DFT results

At the r2SCAN with spin–orbit coupling level, (C$_{12}$H$_{14}$N$_2$)Cl$_2$ in P-1 shows a spin splitting of the valence band of 0.00 meV, a k-linear spin-splitting coefficient of the valence band of 0.00 eV Å, a CB spin splitting of 0.00 meV and a spin-splitting coefficient α$_{CB}$ of 0.00 eV Å.

According to hybrid DFT (HSE06), monoclinic Mg$_2$B$_2$O$_5$ has a computed smallest valence-to-conduction band separation at the same k-point of 7.24 eV and a computed band gap including spin-orbit coupling of 7.21 eV.